DFT results

CaLi2I4 [C2/m, No. 12] by the RPA on formation and cohesion (on r2SCAN's orbitals) → cohesive energy E_coh from ACFDT-RPA 2.90 eV per atom, formation energy in the random phase approximation -1.59 eV per atom
HfSr4O6 [R-3c, No. 167] by the RPA on formation and cohesion (on r2SCAN's orbitals) → cohesive energy E_coh from ACFDT-RPA 5.72 eV per atom, formation energy in the random phase approximation -3.25 eV per atom
Fe3MnSi4 [R3, No. 146] by the RPA on formation and cohesion (on r2SCAN's orbitals) → cohesive energy E_coh from ACFDT-RPA 4.43 eV per atom
NiAs-type SnAu by the RPA on formation and cohesion (on r2SCAN's orbitals) → cohesive energy E_coh from ACFDT-RPA 3.43 eV per atom
PbLi2F6 [P-31m, No. 162] by the RPA on formation and cohesion (on r2SCAN's orbitals) → cohesive energy E_coh from ACFDT-RPA 3.66 eV per atom, formation energy in the random phase approximation -2.53 eV per atom
ruthenarsenite (RuAs) by the RPA on formation and cohesion (on r2SCAN's orbitals) → cohesive energy E_coh from ACFDT-RPA 5.00 eV per atom
Pd2SrGe2 [I4/mmm, No. 139] by the RPA on formation and cohesion (on r2SCAN's orbitals) → cohesive energy E_coh from ACFDT-RPA 3.98 eV per atom, formation energy in the random phase approximation -0.696 eV per atom
GaPtTi6 [Pm-3, No. 200] by the RPA on formation and cohesion (on r2SCAN's orbitals) → cohesive energy E_coh from ACFDT-RPA 4.94 eV per atom
IrFe7 [Im-3m, No. 229] by the RPA on formation and cohesion (on r2SCAN's orbitals) → cohesive energy E_coh from ACFDT-RPA 4.74 eV per atom, formation energy in the random phase approximation -0.14 eV per atom
tetradymite-type Sb2Te2Se by the RPA on formation and cohesion (on r2SCAN's orbitals) → cohesive energy E_coh from ACFDT-RPA 2.63 eV per atom, formation energy in the random phase approximation -0.18 eV per atom
BeTe [F-43m, No. 216] by the RPA on formation and cohesion (on r2SCAN's orbitals) → cohesive energy E_coh from ACFDT-RPA 3.27 eV per atom, formation energy in the random phase approximation -0.57 eV per atom [measured: cohesive energy = 661 kJ/mol (heats of formation)]
Cd2SrAs2 [P-3m1, No. 164] by the RPA on formation and cohesion (on r2SCAN's orbitals) → cohesive energy E_coh from ACFDT-RPA 2.58 eV per atom